| formula | symmetry | case | theory | remark | result | experiment |
|---|---|---|---|---|---|---|
| hexagonal diamond Si | P63/mmc, hexagonal | +0.8% uniaxial strain parallel to [0001] | LDA | - | hole mass (harmonic mean over directions) 0.265 m_e; energy relative to the unstrained cell 0.793 meV/atom; uniaxial stress, positive in tension 1.614 GPa | unstrained Si (phase not stated): hole mass = 0.16 m_e (lowest hole mass) |
| ordered MoSe0.25Te1.75 | Pm, monoclinic | -2.4% equibiaxial strain in (001), other strain components zero | rev-vdW-DF2 | doubtful | hole mass (harmonic mean over directions) 0.747 m_e | - |